Simulation summary

[PBE0-D3(BJ)/SMD//B3LYP-D4] aqueous oxidation of the Si-Si bond of SiF-Si at a corner of a ten-atom cage cut from silicon and capped with H, as on a (111) face (a cluster model of silicon) by peracetic acid with HF, 3 additional explicit water molecules, 1 M preassociated etchant, stepwise oxidation (remark: this method missed its lab check): relative Gibbs energy of the pre-reactive complex (25 °C, separated reactants as zero) = 20.5 kJ mol⁻¹, ΔG_TS1 vs. isolated reactants (Si–O bond making plus 3 H transfers, T = 25 °C) = 69.0 kJ mol⁻¹, free energy ΔG of the reaction intermediate referenced to infinitely separated reactants (adduct, 25 °C) = 63.6 kJ mol⁻¹, free energy of the second transition state (formation of the Si-O bond, cleavage of the Si-Si and O-O bonds and 2 hydrogen transfers) with respect to the isolated reactants at 25 °C = 76.9 kJ mol⁻¹, Gibbs energy ΔG of the post-reactive complex relative to the reactants at infinite separation (25 °C) = -458.5 kJ mol⁻¹
[HSE06 on r²SCAN+rVV10 geometries] heavily Br-doped γ-InSe (R3m), [Br] = 5.3×10²⁰ cm⁻³ (3.12% of Se sites), bulk layered crystal, charge-neutral dopants in a periodic supercell, site adjacent to 3 In (upper half of its layer in z), lattice of the undoped host from r2SCAN+rVV10, local symmetry 3m, spin-orbit omitted (remark: not checked against measurements; another form is close in energy, and other methods may prefer it): rms electron–impurity matrix element times supercell volume at momentum transfer 0.94 Å⁻¹, 0.76 eV from the band edge = 80 eV Å³
[HSE06] α-quartz SiO2, Ir interstitial (Ir_i), charge +2, spin 1/2, about C1 symmetry, nucleus: Si with 4 O at 1.58 to 1.68 Å, 2.94 Å from the atom with the most spin (remark: the isotropic part lacks core polarization): ²⁹Si HFC Axx (principal value of smallest magnitude) = 2.19 MHz, ²⁹Si principal hyperfine coupling constant (intermediate in magnitude) = 2.93 MHz, ²⁹Si HF tensor principal value Aii (largest in magnitude) = 3.94 MHz
[r²SCAN on HSE06 geometries] β-Ga2O3, O–Ge complex (O_i–Ge_Ga), charge 0, spin 1/2, on the Ga site with 4 O at a mean 1.84 Å, about C1 symmetry, nucleus: Ga with 6 O at 1.94 to 2.10 Å, 2.9 Å from the atom with the most spin (remark: this charge is never the stable one; the isotropic part lacks core polarization; in a test radical the isotropic part was over 25% off the all-electron value): isotropic hf interaction constant a of ⁶⁹Ga = -26.7 MHz, b(⁶⁹Ga) (axial hf term, A∥ = a + 2b) = -0.67 MHz
[LAK with a full core hole on r²SCAN geometries] amorphous In-Zn mixed oxide with a molar In-to-Zn ratio of 1:3, O atom (neighbours Zn at 1.88 Å (which has 3 O), Zn at 1.95 Å (4 O), In at 2.10 Å (5 O)), quenched, defect-free, sample ID 6, 1 eV broadening applied, energy calibrant: measured ZnO peak (remark: such values missed their lab check; a learned potential made the glass): 5th peak energy in O K-XANES (of 5 peaks) = 544.4 eV
[PBEsol] Nb (Im-3m, No. 229), tensile axis ∥ [100], all other σij = 0 (remark: past the first instability in r2SCAN): true tensile stress at 5% strain = 7.99 GPa
[B2GP-PLYP-D3(BJ)//ωB97X-D3(BJ)] the gas-phase dissociation Fe(dmbd)(CO)3 → Fe(CO)3 + dmbd, dmbd: 2,3-dimethylbutadiene (remark: not checked against measurements; the double hybrid and the other functionals disagree; spin-contaminated): 0 K bond dissociation energy = 3.80 eV
[rev-vdW-DF2] 4H-SiC(0001), with one OH on each top Si atom, ordered monolayer of the silanetriol C6H7F9O3Si (O-H* + R-Si(OH)3 → O-Si(OH)2R* + H2O, R = 1H,1H,2H,2H-perfluorohexyl), 3.05 molecules per nm², 1 per cell (remark: on the hexagonally stacked one of this polytype's two terraces; the silanes aren't cross-linked): tail gauche bond count = 0 per cell, mean count of surface attachment bonds = 1 per molecule, bond length between the molecule's anchoring Si atom and the substrate O = 1.62 angstrom
[PBEsol ΔSCF on r²SCAN+rVV10 geometries] bare (100)-oriented germanium surface with asymmetric dimers in a primitive (2×2) pattern, Cl atom (in Cl3Ti; bonded to Ti, and to Ge of the surface) of the adsorbed product of the step TiCl4 → TiCl3* + Cl*, adsorbate coverage of 0.78 per nm² (remark: its lab check passed, but had no case like this; the product may have lower forms): BE(Cl 2p3/2) relative to E_vac of the surface prior to adsorption (single-line experimental calibration) = 203.98 eV
[PBEsol on HSE06 geometries] HfO2 (Pca2_1, No. 29), Mg–Mg complex (Mg_Hf–Mg_Hf), charge -1, spin 1/2, about C1 symmetry, nucleus: Hf with 7 O at 2.06 to 2.28 Å, 4.14 Å from the atom with the most spin (remark: this charge is never the stable one; the electron may be partly the host's own): local spin population from Voronoi analysis = 0.001 electrons
[r2SCAN] NbSi2 (P6222), Sb on Si's site (remark: not checked against measurements): solution energy of Sb relative to bulk Sb and bulk Si = 1.51 eV
[r2SCAN] cubic Sc2O3 (Ia-3, No. 206), N–Al complex (N_O–Al_Sc), charge 0, C1 symmetry, atom: the defect's Al, with 5 O and 1 N as neighbours: maximum eigenvalue of the atom's 3×3 on-site Hessian block (all other atoms frozen) = 18.4 eV/Å², on-site force constant along the intermediate principal axis (all other atoms fixed) = 11.9 eV/Å², on-site IFC (softest axis, other atoms fixed) = 9.49 eV/Å²
[rev-vdW-DF2] decomposition of SiF2CH3* into SiFCH3* and F* over Si/Ti-terminated TiSi2(131) in the C54 phase (lattice constants ordered a < b < c) (remark: a reactant or product has no intact minimum; further bonds break past the saddle): r(Si···F) of the scissile bond in the transition structure = 2.04 angstrom, magnitude of the TS imaginary frequency with the slab atoms held fixed = 147 1/cm, Q_ads^TS (Bader, net) = -0.59 e, change in forward activation energy on including zero-point energy = -0.01 eV
[r2SCAN] monoclinic ZrO2 (P2_1/c, No. 14), Ag substitutional on Zr (Ag_Zr), spin-polarized, total moment 1 μB at charge state 0 and 0 μB at charge state -1 (remark: one charge is never the lowest (negative U); the same atoms are lower as another defect): generalised configuration coordinate offset ΔQ between the 0 and -1 charge states = 2.53 amu^½ Å, maximum ionic displacement between the 0 and -1 charge states = 0.21 angstrom
[HSE06-D3(BJ)//r²SCAN+rVV10] H-terminated Si0.75Ge0.25(001)-(2×1) apart from the reaction site, reaction Ge2H6(g) → GeH3* + GeH3* (dissociative adsorption) at the two atoms of one dimer (bare Si and bare Si), lateral cell area of 2.41 nm² (remark: not checked against measurements; one random arrangement of the alloy; other bonds change too; the product isn't quite the equation's): reaction energy relative to the separated reactants = -1.49 eV
[LAK ΔSCF on r²SCAN geometries] amorphous In-Ga-Zn-O (In:Ga:Zn = 4:1:1), O atom (of a hydroxyl; neighbours Zn at 2.07 Å (which has 5 O), In at 2.25 Å (6 O), In at 2.31 Å (6 O); H at 0.969 Å; 0.97 Å from the defect) at interstitial H (charge -1; as a hydroxyl; nearest metals Zn at 2.4 Å, In at 2.5 Å, Zn at 2.7 Å, In at 2.8 Å and In at 3.0 Å) (remark: a learned potential made the glass; it may ionize in a larger cell; metals trap two of the electrons, and in HSE06 such forms are almost never as stable as charge +1; without the cell's charged background, about 0.2 eV higher per unit of positive charge): O 1s chemical shift in binding energy, referenced to the average of all O sites in the defect-free film = 1.31 eV
[harmonic transition-state theory on r²SCAN+rVV10//rev-vdW-DF2] I loss from cyclo[CH(SiI2)CHCHCHCH]* to the surface, giving cyclo[CH(SiI)CHCHCHCH]* + I*, on Co/Si-terminated CoSi2(110) (remark: the same calculation in rev-vdW-DF2 missed its lab check on barriers; no saddle, as the path falls straight to the products): lg(k_rev/s⁻¹) at 300 °C, site-normalised, unit coverages = 10.2
[ωB97X-D3(BJ)] reactant complex of the gas-phase oxidative addition Ru(tmm)(CO)2 + SiHCl3 → RuH(SiCl3)(tmm)(CO)2, singlet; tmm: trimethylenemethane: molar entropy at 298 K and 1 bar referenced to the isolated reactants = -167.4 J/(mol K), d(Ru–Cl) of the additional bond between the reactants = 2.52 angstrom, MBO(Ru–Cl) for the additional bond between reactants 1 and 2 = 0.34, total Hirshfeld charge of the reactant 1 fragment = -0.13 e
[one-shot HSE06 on r²SCAN+rVV10 orbitals and geometries] unsupported (001) nanosheet comprising 6 cationic layers of m-Hf0.5Zr0.5O2 (P21/c), Hf and Zr in alternate planes, 2×1 cell, bare, doped with 2 Dy for Hf and 1 O vacancy per 53 Å² cell, dopants in the outermost cation layer at the face with the lower vacuum level before doping (remark: the same calculation in r2SCAN+rVV10 missed its lab check): Dy segregation energy relative to the film center, negative when favorable = -0.709 eV per Dy
[HSE06 on r²SCAN geometries] amorphous In-Ga-Zn-O (In:Ga:Zn = 2:3:1), Ga atom (bonded to 5 O; 3.31 Å from the defect) at interstitial H (charge +1; as a hydroxyl; nearest metals Ga at 2.3 Å, Ga at 2.5 Å, Ga at 2.5 Å, Ga at 2.9 Å and Zn at 3.0 Å) (remark: such values missed their lab check; a learned potential made the glass; includes a lasting rearrangement of the glass): ⁷¹Ga quadrupole coupling constant (C_Q) = -15.1 MHz
[r2SCAN] NbB2 (P6/mmm), Si migration by the vacancy mechanism, on Nb's site, paired with a vacancy of Nb (remark: not checked against measurements; the ideal crystal is unstable in this method; a structure wasn't relaxed in its final electronic state): vacancy–solute binding energy, positive for attraction = 0.62 eV
[harmonic transition-state theory on rev-vdW-DF2] the reaction RhCp(CO)* → Rh(CO)* + (Cp)* on Rh(111) (remark: this method missed its lab check on barriers; an adsorbate's ring lies on the surface, and has nearly left its metal; DFT didn't follow the whole path): log10 of the forward rate constant in s⁻¹ at 200 °C = 5.7, log10 of the forward rate constant in s⁻¹ at 300 °C = 7.0, log10 of the forward rate constant in s⁻¹ at 400 °C = 8.0
[r²SCAN+rVV10//rev-vdW-DF2] CH2CCH* → CH2CC* + H* step on a θ-CuAl2(101) slab with mixed Al/Cu termination (remark: not checked against measurements): ΔrE for separately adsorbed species = 0.49 eV
[r2SCAN] Si (Fd-3m, No. 227), substitutional Te on the Si site at a perfect 60° dislocation, Burgers vector 1/2⟨110⟩, line along ⟨110⟩, glide plane (111), core structure: glide set, with a 5/7 ring and its core atoms paired along the line, one defect per 15.4 Å of line (remark: this method missed its lab check): binding energy to the dislocation in charge state +2 (positive = attractive) = 0.55 eV, binding energy to the dislocation in charge state +1 (positive = attractive) = 0.99 eV, binding energy to the dislocation in charge state 0 (positive = attractive) = 1.29 eV
[optB88-vdW//rev-vdW-DF2] CH3O_ads on iridium (100) (remark: the same calculation in rev-vdW-DF2 missed its lab check): ΔEf (vs. CH4(g), H2O(g), H2(g)) = 0.51 eV
[HSE06 on r²SCAN geometries] amorphous In-Zn mixed oxide with a molar In-to-Zn ratio of 1:1, O atom (neighbours Zn at 1.94 Å (which has 3 O), Zn at 2.01 Å (4 O), In at 2.11 Å (5 O), In at 2.19 Å (6 O); 2.62 Å from the defect) at an O vacancy with one H 2.7 Å away (charge 0; as H on metal; the missing O was bonded to 2 In and 1 Zn; the metals nearest to the vacant site are In at 1.7 Å, Zn at 2.1 Å, In at 2.2 Å, In at 3.1 Å and Zn at 3.7 Å) (remark: not checked against measurements; a learned potential made the glass; this form is never the stable one in HSE06): ¹⁷O a_iso = -30.5 MHz, smallest-magnitude principal value of the ¹⁷O hyperfine tensor = -23.1 MHz, ¹⁷O HFC tensor principal value of intermediate magnitude = -23.5 MHz, principal ¹⁷O hyperfine coupling constant of largest magnitude = -45.0 MHz
[RPBE on r²SCAN geometries] V2AlC (P63/mmc), Ir migration by the vacancy mechanism, on Al's site, paired with a vacancy of Al (remark: not checked against measurements): vacancy–solute binding energy, positive for attraction = -0.01 eV
[HSE06 at r²SCAN's lattice] HfZrO4 (Pc, No. 7), O self-interstitial (O_i), polar orthorhombic phase, Hf and Zr in alternate (001) planes, charge -2, C1 symmetry, local vibrational mode: the only one (remark: its lab check passed, but had no case like this; may lie within the host's longitudinal optical band): vibrational frequency in the harmonic approximation = 807 1/cm
[r2SCAN] Ti2AlN (P6_3/mmc, No. 194), B bound to the Al vacancy, boron with 6 Al and 6 Ti in its coordination shell: shortest B-Al interatomic distance = 2.62 angstrom, shortest B-Ti interatomic distance = 2.64 angstrom, off-center displacement of B from the vacancy at the nearest ideal Al site = 0.40 angstrom
[transition-state theory on r²SCAN+rVV10] amorphous phase of Hf2Si2O5N2, reaction Hf-O + H2 → Hf-H + H-O of one molecule with one Hf-O bond, for cleavage of one typical 2.11 Å bond between the attacked Hf center with 4 O and 2 N ligands and a leaving O shared by 1 Si and 2 Hf at 97 and 100 degrees to that bond (remark: not checked against measurements; a learned potential made the glass; other bonds change too; the search is unsure in glasses with a metal; no tunnelling or back reaction): log₁₀ of the pseudo-first-order rate constant per bond in s⁻¹, in equilibrium with gas at 1 bar and 400 °C = -13.6, log₁₀ of the pseudo-first-order rate constant per bond in s⁻¹, in equilibrium with gas at 1 bar and 900 °C = -5.2
[HSE06 on r²SCAN geometries] BaTiO3 (P4mm, No. 99), tetragonal perovskite cell, [111] tension, otherwise stress-free (remark: the same calculation in r2SCAN missed its lab check; in r2SCAN the structure is unstable, or nearly so, even before it's strained; the structure may change to another form before the highest stress; earlier instabilities weren't tested): estimated ideal tensile strength σ_ideal at the r2SCAN peak-stress strain = 11.2 GPa
[CCSD(T)//ωB97X-D3(BJ)] vapor-phase conversion of TiH3Cl and SiH4 into TiH4 and SiH3Cl by exchange of ligands (remark: not checked against measurements; the saddle lies below the separated products; its basis overbinds saddles with such heavy atoms, so the barrier is probably too low): ΔH‡ (298 K, singlet path, vs. separated reactants) = 89.0 kJ mol⁻¹